{"formula": "amorphous In-Ga-Zn oxide (In:Ga:Zn = 1:4:1)", "case": "Ga atom (bonded to 4 O; 2.66 Å from the defect) at an O vacancy holding two H (charge +2; as one H on metal and a hydroxyl; the missing O was bonded to 1 In, 1 Ga and 1 Zn; nearest metals Ga at 2.1 Å, Zn at 2.2 Å, In at 2.7 Å, Ga at 2.8 Å and Zn at 3.1 Å)", "xc": "r2SCAN meta-GGA", "remark": "such values missed their lab check; a learned potential made the glass", "gallium-71 quadrupolar coupling C_Q [MHz]": 26.7, "electric field gradient asymmetry parameter": 0.10}
{"formula": "a-GaZnO (Ga:Zn = 2:1)", "case": "Ga atom (bonded to 4 O; 3.85 Å from the defect) at an O vacancy holding one H (charge -1; as H on metal; the missing O was bonded to 2 Ga and 1 Zn; nearest metals Ga at 1.8 Å, Ga at 1.9 Å, Ga at 3.1 Å, Ga at 3.1 Å and Zn at 3.3 Å)", "xc": "HSE06 on r2SCAN geometries", "remark": "such values missed their lab check; a learned potential made the glass; metals trap two of the electrons", "gallium-71 quadrupolar coupling C_Q [MHz]": -23.6}
{"formula": "a-InGaO (In:Ga = 1:5)", "case": "Ga atom (bonded to 5 O at 1.90 to 1.96 Å), defect-free, quenched sample 8", "xc": "r2SCAN with semicore states", "remark": "such values missed their lab check; a learned potential made the glass", "gallium-71 quadrupolar coupling C_Q [MHz]": 15.7}
{"formula": "amorphous Ga2O3", "case": "Ga atom (bonded to 5 O; to 4 O without the defect; 2.48 Å from the defect) at interstitial H (charge +1; as a hydroxyl; nearest metals Ga at 2.4 Å, Ga at 2.5 Å, Ga at 2.8 Å, Ga at 3.0 Å and Ga at 3.1 Å)", "xc": "HSE06 on r2SCAN geometries", "remark": "such values missed their lab check; a learned potential made the glass; includes a lasting rearrangement of the glass", "gallium-71 quadrupolar coupling C_Q [MHz]": -28.2}
{"formula": "a-GaZnO (Ga:Zn = 5:1)", "case": "Ga atom (bonded to 4 O; 3.23 Å from the defect) at an O vacancy holding one H (charge -1; as H on metal; the missing O was bonded to 2 Ga and 1 Zn; nearest metals Ga at 1.4 Å, Ga at 1.8 Å, Zn at 2.8 Å, Ga at 3.2 Å and Ga at 3.3 Å)", "xc": "r2SCAN meta-GGA", "remark": "such values missed their lab check; a learned potential made the glass; metals trap two of the electrons", "gallium-71 quadrupolar coupling C_Q [MHz]": 7.9, "electric field gradient asymmetry parameter": 0.65}
{"formula": "amorphous InGaZnO4", "case": "Ga atom (bonded to 4 O; 3.94 Å from the defect) at an O vacancy with one H 2.3 Å away (charge -1; as H on metal; the missing O was bonded to 3 In and 1 Ga; the metals nearest to the vacant site are In at 1.9 Å, In at 1.9 Å, Ga at 2.1 Å, In at 2.6 Å and Ga at 3.6 Å)", "xc": "LAK on r2SCAN geometries", "remark": "such values missed their lab check; a learned potential made the glass; it may ionize in a larger cell; metals trap two of the electrons, and in HSE06 such forms are almost never as stable as charge +1", "gallium-71 quadrupolar coupling C_Q [MHz]": -15.7}
{"formula": "amorphous Ga-Zn oxide (Ga:Zn = 1:1)", "case": "Ga atom (bonded to 4 O and 1 H; to 4 O without the defect; 1.78 Å from the defect) at an O vacancy holding one H (charge +1; as H on metal; the missing O was bonded to 1 Ga and 2 Zn; nearest metals Zn at 2.0 Å, Ga at 2.1 Å, Zn at 2.3 Å, Ga at 2.9 Å and Ga at 3.2 Å)", "xc": "LAK on r2SCAN geometries", "remark": "such values missed their lab check; a learned potential made the glass; the sign means little, as η is near 1", "gallium-71 quadrupolar coupling C_Q [MHz]": 22.4}
{"formula": "amorphous In-Ga oxide (In:Ga = 1:2)", "case": "Ga atom (bonded to 4 O and 1 H; to 5 O without the defect; 1.89 Å from the defect) at an O vacancy holding one H (charge +1; as H on metal; the missing O was bonded to 1 In and 2 Ga; nearest metals Ga at 1.8 Å, Ga at 1.9 Å, In at 2.1 Å, Ga at 3.0 Å and Ga at 3.3 Å)", "xc": "HSE06 on r2SCAN geometries", "remark": "such values missed their lab check; a learned potential made the glass", "gallium-71 quadrupolar coupling C_Q [MHz]": -18.7}